the gas-phase dissociative electron attachment e⁻ + StBu → tBu⁻ + S, parent molecule: tert-butanethiyl radical | r²SCAN-D4//ωB97X-D3(BJ) (remark: not checked against measurements) | 0 K thermochemical threshold energy 3.04 eV
gas-phase dissociative electron attachment e⁻ + GeCl4(NMe3) → GeCl3(NMe3)⁻ (as loosely held pieces) + Cl | ωB97M-V//ωB97X-D3(BJ) (remark: not checked against measurements) | 0 K thermochemical threshold energy -0.08 eV
GeF + Cl⁻ channel of DEA to gaseous GeFCl | PBE0-D3(BJ)//ωB97X-D3(BJ) (remark: not checked against measurements) | 0 K thermochemical threshold energy 0.70 eV
the gas-phase dissociative electron attachment e⁻ + GaMe2(iPr) → GaMe(iPr) + CH3⁻ | B2GP-PLYP-D3(BJ)//ωB97X-D3(BJ) (remark: not checked against measurements) | 0 K thermochemical threshold energy 3.20 eV
gas-phase DEA reaction BrCN + e⁻ → CN⁻ + Br, parent molecule: cyanogen bromide | r²SCAN-D4//ωB97X-D3(BJ) (remark: not checked against measurements) | 0 K thermochemical threshold energy 0.05 eV
gas-phase dissociative ionization e⁻ + BCl3(NHMe2) → BCl3 + HNMe2⁺ + 2 e⁻ | ωB97M-V//ωB97X-D3(BJ) (remark: not checked against measurements) | 0 K thermochemical threshold energy 9.56 eV
gas-phase dissociative electron attachment e⁻ + InH3(OMe2) → InH3⁻ + Me2O | B2GP-PLYP-D3(BJ)//ωB97X-D3(BJ) (remark: not checked against measurements) | 0 K thermochemical threshold energy 0.13 eV
gas-phase DEA reaction IrO2 + e⁻ → IrO⁻ + O | CCSD(T)//ωB97X-D3(BJ) (remark: not checked against measurements; some of this molecule's thresholds have a large triples correction) | 0 K thermochemical threshold energy 3.54 eV
the gas-phase ion-pair formation e⁻ + SiOCl(OH) → SiOCl⁺ + OH⁻ + e⁻ | CCSD(T)//ωB97X-D3(BJ) (remark: not checked against measurements) | 0 K thermochemical threshold energy 12.75 eV
gas-phase DEA reaction CoCl2(PH3) + e⁻ → CoCl(PH3)⁻ + Cl | CCSD(T)//ωB97X-D3(BJ) (remark: not checked against measurements; spin-contaminated) | 0 K thermochemical threshold energy 2.52 eV
gas-phase dissociative ionization e⁻ + PH2(SMe) → PH2⁺ + SMe + 2 e⁻ | ωB97M-V//ωB97X-D3(BJ) (remark: not checked against measurements) | 0 K thermochemical threshold energy 12.43 eV
the gas-phase ion-pair formation e⁻ + MgH(OiPr) → Mg(OiPr)⁺ (rearranged) + H⁻ + e⁻ | B2GP-PLYP-D3(BJ)//ωB97X-D3(BJ) (remark: not checked against measurements) | 0 K thermochemical threshold energy 9.51 eV
electron-impact ion-pair formation from gas-phase GaH(OH2) giving Ga(OH2)⁺ and H⁻ | r²SCAN-D4//ωB97X-D3(BJ) (remark: not checked against measurements) | 0 K thermochemical threshold energy 7.40 eV
gas-phase dissociative ionization e⁻ + TaEtCl3 → TaCl3⁺ + C2H5 + 2 e⁻ | B2GP-PLYP-D3(BJ)//ωB97X-D3(BJ) (remark: not checked against measurements) | 0 K thermochemical threshold energy 10.25 eV
gas-phase dissociative electron attachment e⁻ + BMeF → BF + CH3⁻ | r²SCAN-D4//ωB97X-D3(BJ) (remark: not checked against measurements) | 0 K thermochemical threshold energy 2.49 eV
gas-phase DEA reaction InF(OH) + e⁻ → In(OH)⁻ + F | r²SCAN-D4//ωB97X-D3(BJ) (remark: not checked against measurements) | 0 K thermochemical threshold energy 2.85 eV